Formula & Space group & Method & Remark & net spin moment [μ_B/atom] & experiment \\
\hline
RbPtHg3 & P63/mmc & r2SCAN+rVV10 & - & 0.00 & - \\
FeCo & Fd-3m & r²SCAN & - & 2.34 & FeCo (ordered CsCl type, Pm-3m): saturation moment per atom = 2.5 μB (298 K, atomically ordered, approximate value) \\
Ti2ReNi9 & R-3m & r²SCAN & - & 0.00 & - \\
ScPt2Ga & P63/mmc & r²SCAN & - & 0.00 & - \\
CoPdGe2 & Pmc21 & r²SCAN & - & 0.00 & - \\
Li2Sn3O7 & C2/m & r2SCAN+rVV10 & - & 0.00 & - \\
LiCo3Si2 & P-3m1 & r²SCAN & - & 0.00 & - \\
LiBe2MnN4 & Pmn21 & GGA-PBE & - & 0.00 & - \\
TlMnF4 & C2/c & r2SCAN+U+rVV10 & the magnetic order is undecided & 0.67 & - \\
Cu7S8 & R-3m & r²SCAN & - & 0.00 & - \\
ErRhBe & Pnma & GGA-PBE & 4f moments left out & 0.00 & - \\
K2CrCl6 & I4/mmm & r2SCAN+U & the magnetic order is undecided & 0.00 & - \\